Calculated properties

compound	space group	system	method	ionization potential [eV]	experimental value
β-cristobalite silica	#227	(100) surface plane, terminated by half a plane of O over Si, from the bulk band edges	r²SCAN	7.41	SiO2 (amorphous): ionisation energy 9.4 eV
SrCu(OH)4·H2O	P2/c	(100) surface, ending in half a plane of O over H and H, from the bulk band edges	r²SCAN	4.93	-